Simulation summary

At the r2SCAN-D4/SMD//B3LYP-D4 level, the aqueous cleavage of the Si-Si bond of SiH(OH)-SiH2 in the ring SiH(OH)(SiH2)4 (a cluster model of amorphous silicon) by HF2⁻ (3 additional explicit water molecules, 1 M etchant, associative mechanism) (remark: this method missed its lab check) shows a largest free energy barrier at 25 °C measured from the reactants or any preceding minimum of 49.0 kJ/mol and a log10(k<sub>Eyring</sub>/s⁻¹) per bond at 25 °C with 1 mol/L etchant of 4.2. According to ωB97M-V/C-PCM//B3LYP-D4, Ge–H bond scission by HF(aq) in the Ge(SiH<sub>3</sub>)(OH)<sub>2</sub>–H cluster model of SiGe (3 additional explicit water molecules, 1 M etchant, direct pathway without adduct formation) (remark: this method missed its lab check; a lower path may exist; ωB97M-V's barriers for Ge and SiGe are far above those from measured etch rates) has a largest free energy barrier at 25 °C measured from the reactants or any preceding minimum of 110.6 kJ/mol and a log10(k<sub>Eyring</sub>/s⁻¹) per bond at 25 °C with 1 mol/L etchant of -6.6. At the ωB97M-V/C-PCM//B3LYP-D4 level, the aqueous cleavage of the Ge-H bond of GeH(GeH3)2-H (a cluster model of germanium) by HF (6 further explicit waters, etchant at 1 mol/L, direct path with no adduct) (remark: this method missed its lab check; ωB97M-V's barriers for Ge and SiGe are far above those from measured etch rates) shows a largest free energy barrier at 25 °C measured from the reactants or any preceding minimum of 152.3 kJ/mol and a log10(k<sub>Eyring</sub>/s⁻¹) per bond at 25 °C with 1 mol/L etchant of -13.9. At the ωB97M-V/SMD//B3LYP-D4 level, Si–O bond cleavage in Si(OH)<sub>3</sub>-OSi(OH)<sub>3</sub> (a cluster model of SiO<sub>2</sub>) by F⁻ in aqueous solution (3 additional explicit water molecules, 1 M etchant, associative mechanism) (remark: this method missed its lab check) shows a largest free energy barrier at 25 °C measured from the reactants or any preceding minimum of 54.3 kJ/mol, a log10(k<sub>Eyring</sub>/s⁻¹) per bond at 25 °C with 1 mol/L etchant of 3.3 and a per-bond log_10(k<sub>TST</sub>/L mol⁻¹ s⁻¹) at 25 °C in the dilute limit of 4.1. At the ωB97M-V/SMD//B3LYP-D4 level, the Si–Cl bond-breaking reaction of Si(OH)<sub>3</sub>-Cl with HF in water (3 additional explicit water molecules, 1 M etchant, direct pathway without adduct formation) (remark: this method missed its lab check) shows a largest free energy barrier at 25 °C measured from the reactants or any preceding minimum of 46.1 kJ/mol, a log10(k<sub>Eyring</sub>/s⁻¹) per bond at 25 °C with 1 mol/L etchant of 4.7 and a per-bond log_10(k<sub>TST</sub>/L mol⁻¹ s⁻¹) at 25 °C in the dilute limit of 4.7. At the LC-ωPBE-D3(BJ)/SMD//B3LYP-D4 level, the aqueous cleavage of the Si-Si bond of Si(SiH3)(NH2)(OH)-SiH3 (a cluster model of silicon with nitrogen) by OH⁻ (3 additional explicit water molecules, 1 M etchant, associative mechanism) (remark: this method missed its lab check) shows a largest free energy barrier at 25 °C measured from the reactants or any preceding minimum of 50.6 kJ/mol and a log10(k<sub>Eyring</sub>/s⁻¹) per bond at 25 °C with 1 mol/L etchant of 3.9. At the ωB97M-V/C-PCM//B3LYP-D4 level, the aqueous cleavage of the Si-O bond of Si(OH)2-O in the ring Si(OH)2O(Si(OH)2O) (a cluster model of strained SiO2) by HF with H3O⁺ (3 extra explicit H2O, [preassociated etchant] = 1 M, associative mechanism) (remark: this method missed its lab check) shows a largest free energy barrier at 25 °C measured from the reactants or any preceding minimum of 31.1 kJ/mol and a log10 of the Eyring rate constant per bond (s⁻¹) at 25 °C and 1 M preassociated etchant of 7.3. At the r2SCAN-D4/SMD//B3LYP-D4 level, the aqueous cleavage of the Si-Si bond of Si(OSiH3)(SiH3)(OH)-SiH3 (a cluster model of silicon with oxygen) by water (associative mechanism in pure water, 3 extra explicit H2O, alternative to the lowest-energy path found) (remark: this method missed its lab check) shows a largest free energy barrier at 25 °C measured from the reactants or any preceding minimum of 84.1 kJ/mol. According to ωB97M-V/C-PCM//B3LYP-D4, HF-assisted hydrolysis of the Si–O bond in the SiO<sub>2</sub> cluster model Si(OSiH<sub>3</sub>)<sub>2</sub>F-OSiH<sub>3</sub> in aqueous solution (3 additional explicit water molecules, 1 M etchant, associative mechanism) (remark: this method missed its lab check) has a largest free energy barrier at 25 °C measured from the reactants or any preceding minimum of 81.7 kJ/mol and a log10(k<sub>Eyring</sub>/s⁻¹) per bond at 25 °C with 1 mol/L etchant of -1.5. At the r2SCAN-D4/SMD//B3LYP-D4 level, the aqueous cleavage of the Sb-O bond of Sb(OH)2-OSb(OH)2 (a cluster model of the native oxide of a III-V compound of Sb) by HF2⁻ (3 additional explicit water molecules, 1 M etchant, associative mechanism) (remark: this method missed its lab check) shows a largest free energy barrier at 25 °C measured from the reactants or any preceding minimum of 23.7 kJ/mol and a log10(k<sub>Eyring</sub>/s⁻¹) per bond at 25 °C with 1 mol/L etchant of 8.6. At the LC-ωPBE-D3(BJ)/SMD//B3LYP-D4 level, the Si–H bond-breaking reaction of Si(OH)F<sub>2</sub>-H with HF in water (3 additional explicit water molecules, 1 M etchant, associative mechanism) (remark: this method missed its lab check) shows a largest free energy barrier at 25 °C measured from the reactants or any preceding minimum of 66.0 kJ/mol and a log10(k<sub>Eyring</sub>/s⁻¹) per bond at 25 °C with 1 mol/L etchant of 1.2. According to PBE0-D3(BJ)/SMD//B3LYP-D4, the aqueous cleavage of the Sn-O bond of Sn(OH)3-OZn(OH)(H2O)2 (a cluster model of an oxide of In, Ga, Zn or Sn, such as IGZO or ITO) by H2O2 (keeping its O-O bond) (3 further explicit waters, etchant at 1 mol/L, an alternative to the lowest path found, a path on which the metal first binds the new group) (remark: this method missed its lab check; the metal has fewer neighbors than in many solids, so may react far more easily than its film; the metal may hold too few waters; ωB97M-V's barriers on metals are below measured ones; forms with a further bridge, which can be much lower, were left out) has a largest free energy barrier at 25 °C measured from the reactants or any preceding minimum of 40.7 kJ/mol. According to LC-ωPBE-D3(BJ)/SMD//B3LYP-D4, the aqueous cleavage of the Si-N bond of Si(OH)3-NHSi(CH3)3 (a cluster model of SiCN) by OH⁻ (3 further explicit waters, etchant at 1 mol/L, an alternative to the lowest path found, associative path) (remark: this method missed its lab check; ωB97M-V's Si-N barriers are far below those from measured etch rates) has a largest free energy barrier at 25 °C measured from the reactants or any preceding minimum of 58.8 kJ/mol. According to PBE0-D3(BJ)/SMD//B3LYP-D4, the aqueous cleavage of the Si-O bond of Si(C2H5)(OH)2-OSiH3 (a cluster model of a low-k film or a silane's monolayer) by H3PO4 (3 additional explicit water molecules, 1 M etchant, associative mechanism) (remark: this method missed its lab check) has a largest free energy barrier at 25 °C measured from the reactants or any preceding minimum of 77.5 kJ/mol and a log10(k<sub>Eyring</sub>/s⁻¹) per bond at 25 °C with 1 mol/L etchant of -0.8. According to PBE0-D3(BJ)/SMD//B3LYP-D4, the Si–N scission reaction between F⁻ and a water-solvated silicon nitride cluster (Si(NH<sub>2</sub>)<sub>2</sub>F-NHSiH<sub>3</sub>) (2 additional H2O treated explicitly, etchant at 1 mol dm⁻³, associative route as a second alternative to the lowest found) (remark: this method missed its lab check; ωB97M-V's Si-N barriers are far below those from measured etch rates) has a largest free energy barrier at 25 °C measured from the reactants or any preceding minimum of 77.7 kJ/mol. According to ωB97M-V/C-PCM//B3LYP-D4, the aqueous oxidation of the In-As bond of In(OH)2(H2O)-AsH2 (a cluster model of InAs) by HO2⁻ (3 further explicit waters, etchant at 1 mol/L, an alternative to the lowest path found, multistep oxidation) (remark: this method missed its lab check; probably too high, as this functional overestimates saddles with a long O-O bond; the metal has fewer neighbors than in many solids, so may react far more easily than its film; the metal may hold too few waters; ωB97M-V's barriers on metals are below measured ones) has a largest free energy barrier at 25 °C measured from the reactants or any preceding minimum of 124.0 kJ/mol. At the LC-ωPBE-D3(BJ)/SMD//B3LYP-D4 level, the aqueous cleavage of the Ge-Si bond of Ge(GeH3)2(OH)-SiH3 (a cluster model of SiGe) by water (3 further explicit waters, in pure water, direct path with no adduct) (remark: this method missed its lab check; ωB97M-V's barriers for Ge and SiGe are far above those from measured etch rates) shows a largest free energy barrier at 25 °C measured from the reactants or any preceding minimum of 177.2 kJ/mol and a log10 of the Eyring rate constant per bond (s⁻¹) in pure water at 25 °C of -18.3. At the PBE0-D3(BJ)/SMD//B3LYP-D4 level, the HF<sub>2</sub>⁻-induced splitting of the Si–N bond of the water-solvated silicon nitride cluster Si(NHSiH<sub>3</sub>)(NH<sub>2</sub>)<sub>2</sub>-NH<sub>2</sub> (3 additional explicit water molecules, 1 M etchant, associative mechanism) (remark: this method missed its lab check; ωB97M-V's Si-N barriers are far below those from measured etch rates) shows a largest free energy barrier at 25 °C measured from the reactants or any preceding minimum of 33.9 kJ/mol and a log10(k<sub>Eyring</sub>/s⁻¹) per bond at 25 °C with 1 mol/L etchant of 6.9. At the PBE0-D3(BJ)/SMD//B3LYP-D4 level, Ti–N bond scission by H<sub>2</sub>SO<sub>4</sub>(aq) in the Ti(OH)<sub>3</sub>-NHTi(OH)<sub>3</sub> cluster model of an oxidized Ti nitride surface (3 further explicit waters, etchant at 1 mol/L, its parts already together, a second alternative to the lowest path found, a path on which the metal first binds the new group) (remark: this method missed its lab check; the metal has fewer neighbors than in many solids, so may react far more easily than its film; the metal may hold too few waters; ωB97M-V's barriers on metals are below measured ones; forms with a further bridge, which can be much lower, were left out) shows a largest free energy barrier at 25 °C measured from the reactants or any preceding minimum of 42.9 kJ/mol. According to ωB97M-V/C-PCM//B3LYP-D4, the aqueous cleavage of the Si-Si bond of SiH2-SiH2 in the ring SiH2(SiH2)3 (a cluster model of amorphous silicon) by HF (3 additional explicit water molecules, 1 M etchant, associative mechanism) (remark: this method missed its lab check) has a largest free energy barrier at 25 °C measured from the reactants or any preceding minimum of 86.5 kJ/mol and a log10(k<sub>Eyring</sub>/s⁻¹) per bond at 25 °C with 1 mol/L etchant of -2.4. According to LC-ωPBE-D3(BJ)/SMD//B3LYP-D4, the aqueous cleavage of the Ga-N bond of Ga(OH)2(H2O)-NHGa(OH)2(H2O) (a cluster model of GaN) by NH3 (3 further explicit waters, etchant at 1 mol/L, a path on which the metal first binds the new group) (remark: this method missed its lab check; the metal has fewer neighbors than in many solids, so may react far more easily than its film; the metal may hold too few waters; ωB97M-V's barriers on metals are below measured ones; forms with a further bridge, which can be much lower, were left out) has a largest free energy barrier at 25 °C measured from the reactants or any preceding minimum of 64.4 kJ/mol and a log10(k<sub>Eyring</sub>/s⁻¹) per bond at 25 °C with 1 mol/L etchant of 1.5. At the r2SCAN-D4/SMD//B3LYP-D4 level, the aqueous oxidation of the Si-Si bond of Si(SiH3)2(OH)-SiH3 (a cluster model of silicon) by H2O2 with HF (3 further explicit waters, etchant at 1 mol/L, its parts already together, an alternative to the lowest path found, multistep oxidation) (remark: this method missed its lab check) shows a largest free energy barrier at 25 °C measured from the reactants or any preceding minimum of 67.0 kJ/mol. According to PBE0-D3(BJ)/SMD//B3LYP-D4, the cleavage of the Si–N bond by aqueous OH⁻ in the Si(CH<sub>3</sub>)<sub>3</sub>-NHSiH<sub>3</sub> cluster model of SiCN (3 additional explicit water molecules, 1 M etchant, associative mechanism) (remark: this method missed its lab check; ωB97M-V's Si-N barriers are far below those from measured etch rates) has a largest free energy barrier at 25 °C measured from the reactants or any preceding minimum of 96.9 kJ/mol and a log10(k<sub>Eyring</sub>/s⁻¹) per bond at 25 °C with 1 mol/L etchant of -4.2. According to PBE0-D3(BJ)/SMD//B3LYP-D4, the aqueous cleavage of the Ge-O bond of GeH(GeH3)2-OH (a cluster model of germanium) by HF2⁻ (3 additional explicit water molecules, 1 M etchant, associative mechanism) (remark: this method missed its lab check) has a largest free energy barrier at 25 °C measured from the reactants or any preceding minimum of 52.9 kJ/mol and a log10(k<sub>Eyring</sub>/s⁻¹) per bond at 25 °C with 1 mol/L etchant of 3.5.